Calculated properties

Crystal, Method, Plasma energy ħω_p along a [eV], Plasma frequency ω_p along c [eV]
T2-V5SiB2, r²SCAN, 3.0, 3.3